When Ru growth on Ru(10-11) by thermal ALD with alternating pulses of Ru(acac)3 and NH3 (doses: 10 Pa for 2 s then 100 Pa for 10 s, with 5 s purges, acac: acetylacetonate) is calculated with a mean-field microkinetic model on r²SCAN+rVV10//rev-vdW-DF2 (worse than guessing on published processes) (remark: this model missed its lab check; the precursor already loosens a ligand as it lands; the model has no sink for the precursor's carbon, so any that stays limits growth), the lower limit of the ALD temperature window (scanned from 50 to 400 °C) is 400 °C.
We ran a mean-field microkinetic model on rev-vdW-DF2 (worse than guessing on published processes) on the thermal ALD cycle PtF6 / purge / SiH4 / purge for Pt on Pt(111) (doses: 10 Pa for 2 s then 100 Pa for 10 s, with 5 s purges) (remark: this model missed its lab check; some by-products' volatility is assumed; saturation is unsure, as dense layers rebuild the surface; rests on which adsorbates are assumed to crowd each other; the precursor may go on decomposing, so the real window may end far lower; the film may be impure; by-products leave only because the model's crowding weakens their binding; the window has gaps; near this end, the outcome rests on a by-product's vapour pressure, which is very unsure) and found that its lower limit of the ALD temperature window (scanned from 50 to 400 °C) is 100 °C.
When the (EtCp)Rh(COD)/HCOOH thermal ALD process for Rh on Rh(211) (doses: 10 Pa for 2 s then 100 Pa for 10 s, with 5 s purges, cod: 1,5-cyclooctadiene) is calculated with a mean-field microkinetic model on rev-vdW-DF2 (worse than guessing on published processes) (remark: this model missed its lab check; every site acts as a step edge in the model; the precursor already loosens a ligand as it lands; the model has no sink for the precursor's carbon, so any that stays limits growth; the precursor may go on decomposing, so the real window may end far lower; the film may be impure), the lower limit of the ALD temperature window (scanned from 50 to 400 °C) is 350 °C.
When thermal ALD of Ir on Ir(111) from Ir(CH2CHCH2)(CO)3, then O3, then H2 (doses: 10 Pa for 2 s then 100 Pa for 10 s then 100 Pa for 10 s, with 5 s purges) is calculated with a mean-field microkinetic model on optB88-vdW//rev-vdW-DF2 (worse than guessing on published processes) (remark: this model missed its lab check; the model has no sink for the precursor's carbon, so any that stays limits growth; the window has gaps), the lower limit of the ALD temperature window (scanned from 50 to 400 °C) is 50 °C.